First-principles data

At the LDA level, ordered Mg2Si0.5Ge0.5O4 in No. 216 shows an energy of mixing ΔE_mix (reference states: Mg2SiO4 and Mg2GeO4, both in space group Fd-3m) of 4.616 meV per atom.